{"compound": "Mg3Pd4Pb2", "space_group": "P-3m1, #164", "method": "LAK", "electronic DOS in a window of about ±0.2 eV centered on the Fermi energy [states/eV per atom]": 0.277}
{"compound": "Li14Mn2O9", "space_group": "P-3, #147", "system": "+3% equibiaxial strain in (0001), other strain components zero", "method": "r²SCAN+rVV10", "magnetic moment per atom [μB per atom]": 0.40}
{"compound": "BeHgGe2P4", "space_group": "I-4, #82", "method": "PET-OMAD-S (machine-learned potential)", "c44 [GPa]": 57.15, "Voigt-Reuss-Hill Poisson ratio ν_VRH": 0.268, "polycrystalline longitudinal elastic wave velocity v_l [km s⁻¹]": 5.250, "transverse acoustic velocity v_T in polycrystalline form [km s⁻¹]": 2.955, "Debye temperature from elastic constants [K]": 363.6}
{"compound": "CsYbBr3", "space_group": "Pm-3m, #221", "method": "hybrid DFT (HSE06)", "remark": "doubtful: two programs disagree under PBEsol; 4f levels left out", "calculated minimum direct energy gap [eV]": 5.827}
{"compound": "Ti2Cu2Co2ZnAl", "space_group": "P-4m2", "method": "DFT (PBEsol)", "K_0 [GPa]": 172}
{"compound": "CdCoOS", "space_group": "P4/nmm, #129", "method": "hybrid DFT (HSE06)", "calculated band-gap energy [eV]": 0.00}
{"compound": "Na2BeGeAs2", "space_group": "P3m1", "method": "DFT (PBEsol)", "remark": "doubtful", "CBM effective mass [m₀]": 0.34}
{"compound": "LaRhTl4Si2", "space_group": "P4/mmm, #123", "method": "vdW-DF3-opt1", "atomic volume [Å³/atom]": 23.6}
{"compound": "Ge2H6O2S", "space_group": "Cmcm, #63", "system": "uniaxial [010] strain of -2.25%, laterally clamped", "method": "r²SCAN+D3(BJ)", "remark": "doubtful", "hole effective mass m_h* harmonically averaged over directions [m₀]": 1.400}
{"compound": "GdNiSi", "space_group": "I41md, #109", "method": "HISS", "atomic volume [Å³/atom]": 18.3}
{"compound": "C10H14FeN4O12", "space_group": "P-1, #2", "system": "pressurized to 4 GPa", "method": "rVV10", "remark": "without LO-TO splitting", "ω_max(Γ) [cm⁻¹]": 3447}
{"compound": "Ir2Al3", "space_group": "I4/mmm, #139", "method": "DFT (r2SCAN)", "electronic DOS in a window of about ±0.2 eV centered on the Fermi energy [states/eV per atom]": 0.592}
{"compound": "C16H4Br4N4", "space_group": "P-1, #2", "method": "r²SCAN+D3(BJ)-ATM", "remark": "doubtful", "CBM effective mass [m₀]": 2.81}
{"compound": "SrCaRuH6", "space_group": "F-43m, #216", "method": "MGGAC", "calculated minimum direct energy gap [eV]": 3.058}
{"compound": "B20 chromium monogermanide", "space_group": "P213, #198", "method": "TASK", "electronic DOS in a window of about ±0.2 eV centered on the Fermi energy [states/eV per atom]": 0.535, "spin polarisation of the electronic states near the Fermi level [%]": -41.75, "highest spin magnetic moment among all atomic sites [Bohr magnetons]": 2.202}
{"compound": "In6C3N2", "space_group": "R-3m, #166", "method": "hybrid DFT (HSE06)", "formation enthalpy [eV/atom]": 0.69}